Task: estimate the HSE06 result for Cu3PSe2S2 (space group C2, no. 5).
Answer: calculated bandgap energy 1.48 eV

Q: What does r²SCAN+U give for Au2NiGeO4 (space group P2/c, no. 13)?
A: The calculated bandgap energy is 0.25 eV.

Q: What does HSE06+D3 give for Li2SnSeS2 (space group Cmc21)?
A: The calculated bandgap energy is 3.24 eV.

Q: What does HSE06 give for InSeO4H (space group P-1, no. 2)?
A: The calculated bandgap energy is 5.13 eV.